Simulation summary

formula & case & functional & result \\
\hline
third intermediate of the water etch of SiO$_{2}$, for hydrolytic cleavage of the Si-O bond of the cluster Si(OH)$_{2}$F-OSiH$_{3}$ in aqueous solution & 6 further explicit waters, in pure water, associative path; at this point: adduct & ωB97M-V/SMD//B3LYP-D4 & Wiberg bond order (WBO) of the silicon–oxygen bond to the leaving group 0.37; central Si atomic charge (IAO) 1.92 e; IAO partial charge of the leaving oxygen atom -0.86 e \\
second activated complex formed when an aqueous HF$_{2}$⁻ ion cleaves the silicon–oxygen bond of the SiO$_{2}$ model compound Si(OSiH$_{3}$)(OH)$_{2}$-OSiH$_{3}$ & 2 further explicit waters, etchant at 1 mol/L, associative path; at this point: H transfer & ωB97M-V/SMD//B3LYP-D4 & Wiberg bond order (WBO) of the silicon–oxygen bond to the leaving group 0.43; central Si atomic charge (IAO) 1.91 e; IAO partial charge of the leaving oxygen atom -0.91 e \\
second transition state in the aqueous cleavage of the Si-O bond of Si(OH)3-OSO2OH (a cluster model of SiO2 in sulfuric acid) by H2PO4⁻ & 3 further explicit waters, etchant at 1 mol/L, associative path; at this point: Si-O breaks & ωB97M-V/SMD//B3LYP-D4 & Wiberg bond order (WBO) of the silicon–oxygen bond to the leaving group 0.30; central Si atomic charge (IAO) 1.89 e; IAO partial charge of the leaving oxygen atom -0.99 e \\
the first transition state in the aqueous cleavage of the Si-O bond of Si(OH)2F-OH by HF2⁻ with NH4⁺ & 3 further explicit waters, etchant at 1 mol/L, its parts already together, associative path; at this point: Si-F forms and H transfer & ωB97M-V/SMD//B3LYP-D4 & Wiberg bond order (WBO) of the silicon–oxygen bond to the leaving group 0.71; central Si atomic charge (IAO) 1.96 e; IAO partial charge of the leaving oxygen atom -0.89 e; forming-bond Si–F Wiberg index 0.20 \\
seventh intermediate in the aqueous cleavage of the Si-O bond of Si(NH2)2(OH)-OSiH3 (a cluster model of silicon oxynitride) by H3PO4 with H3O⁺ & 3 further explicit waters, etchant at 1 mol/L, its parts already together, associative path; at this point: adduct & ωB97M-V/SMD//B3LYP-D4 & Wiberg bond order (WBO) of the silicon–oxygen bond to the leaving group 0.41; central Si atomic charge (IAO) 1.80 e; IAO partial charge of the leaving oxygen atom -0.83 e \\
first transition state in the aqueous cleavage of the Si-O bond of Si-OH at a corner of the cube Si8O12, whose other corners bear H (a cluster model of SiO2) by F⁻ & 3 further explicit waters, etchant at 1 mol/L, associative path; at this point: Si-F forms & ωB97M-V/SMD//B3LYP-D4 & Wiberg bond order (WBO) of the silicon–oxygen bond to the leaving group 0.77; central Si atomic charge (IAO) 1.92 e; IAO partial charge of the leaving oxygen atom -0.91 e; forming-bond Si–F Wiberg index 0.20 \\
second saddle point on the path by which H$_{3}$PO$_{4}$ and H$_{3}$O⁺ together cleave the Si–O bond of the SiO$_{2}$ model compound Si(OSiH$_{3}$)$_{2}$(OH)-OH in water & 3 further explicit waters, etchant at 1 mol/L, its parts already together, associative path; at this point: Si-O breaks & ωB97M-V/SMD//B3LYP-D4 & Wiberg bond order (WBO) of the silicon–oxygen bond to the leaving group 0.25; central Si atomic charge (IAO) 1.90 e; IAO partial charge of the leaving oxygen atom -0.73 e \\
the second intermediate in the aqueous cleavage of the Si-O bond of SiF3-OGa(OH)2(H2O) (a cluster model of a silicate of Ga) by acid hydrolysis with H3O⁺ & 3 further explicit waters, etchant at 1 mol/L, associative path; at this point: adduct & ωB97M-V/SMD//B3LYP-D4 & Wiberg bond order (WBO) of the silicon–oxygen bond to the leaving group 0.78; central Si atomic charge (IAO) 1.97 e; IAO partial charge of the leaving oxygen atom -1.03 e \\
the intermediate in the aqueous cleavage of the Si-O bond of Si(OSiH3)2F-OSiH3 (a cluster model of SiO2) by acetic acid & 3 further explicit waters, etchant at 1 mol/L, associative path; at this point: adduct & ωB97M-V/SMD//B3LYP-D4 & Wiberg bond order (WBO) of the silicon–oxygen bond to the leaving group 0.69; central Si atomic charge (IAO) 1.90 e; IAO partial charge of the leaving oxygen atom -1.00 e \\
third intermediate in the aqueous cleavage of the Si-O bond of Si(OH)2F-OH by water (helped by H3PO4) & 3 further explicit waters, etchant at 1 mol/L, associative path; at this point: adduct & ωB97M-V/SMD//B3LYP-D4 & Wiberg bond order (WBO) of the silicon–oxygen bond to the leaving group 0.42; central Si atomic charge (IAO) 1.93 e; IAO partial charge of the leaving oxygen atom -0.72 e \\
fourth transition state in the aqueous cleavage of the Si-O bond of Si-OH at a bridgehead of the cage Si(OSiH2O)3SiH (a cluster model of SiO2) by water & 3 further explicit waters, in pure water, associative path; at this point: Si-O breaks & ωB97M-V/SMD//B3LYP-D4 & Wiberg bond order (WBO) of the silicon–oxygen bond to the leaving group 0.27; central Si atomic charge (IAO) 1.88 e; IAO partial charge of the leaving oxygen atom -0.74 e \\
intermediate in the aqueous cleavage of the Si-O bond of Si(CH3)(OH)2-OSiH3 (a cluster model of a low-k organosilicate) by F⁻ & 2 further explicit waters, etchant at 1 mol/L, associative path; at this point: adduct & ωB97M-V/SMD//B3LYP-D4 & Wiberg bond order (WBO) of the silicon–oxygen bond to the leaving group 0.51; central Si atomic charge (IAO) 1.81 e; IAO partial charge of the leaving oxygen atom -1.02 e; Wiberg bond index (WBI) for the new Si-F bond 0.44 \\
the first transition state in the aqueous cleavage of the Si-O bond of Si(OH)2F-OSi(OH)3 (a cluster model of SiO2) by H3PO4 & no further explicit waters, etchant at 1 mol/L, associative path; at this point: Si-O forms & ωB97M-V/SMD//B3LYP-D4 & Wiberg bond order (WBO) of the silicon–oxygen bond to the leaving group 0.69; central Si atomic charge (IAO) 1.96 e; IAO partial charge of the leaving oxygen atom -1.02 e; forming-bond Si–O Wiberg index 0.27 \\
fifth transition state in the aqueous cleavage of the Si-O bond of Si(NH2)2(OH)-OSiH3 (a cluster model of silicon oxynitride) by H3PO4 with H3O⁺ & 3 further explicit waters, etchant at 1 mol/L, its parts already together, associative path; at this point: Si-O forms & ωB97M-V/SMD//B3LYP-D4 & Wiberg bond order (WBO) of the silicon–oxygen bond to the leaving group 0.65; central Si atomic charge (IAO) 1.84 e; IAO partial charge of the leaving oxygen atom -1.01 e; forming-bond Si–O Wiberg index 0.09 \\
the second transition state in the aqueous cleavage of the Si-O bond of Si(OH)3-OTi(OH)3 (a cluster model of a silicate of Ti) by water (helped by H3PO4) & 3 further explicit waters, etchant at 1 mol/L, associative path; at this point: Si-O breaks & ωB97M-V/SMD//B3LYP-D4 & Wiberg bond order (WBO) of the silicon–oxygen bond to the leaving group 0.23; central Si atomic charge (IAO) 1.89 e; IAO partial charge of the leaving oxygen atom -0.69 e \\
the third intermediate in the aqueous cleavage of the Si-O bond of Si(OH)3-OB(OH)3⁻ (a cluster model of borosilicate glass) by HF with HCl & 3 further explicit waters, etchant at 1 mol/L, its parts already together, associative path; at this point: adduct & ωB97M-V/SMD//B3LYP-D4 & Wiberg bond order (WBO) of the silicon–oxygen bond to the leaving group 0.45; central Si atomic charge (IAO) 1.94 e; IAO partial charge of the leaving oxygen atom -0.75 e; Wiberg bond index (WBI) for the new Si-F bond 0.53 \\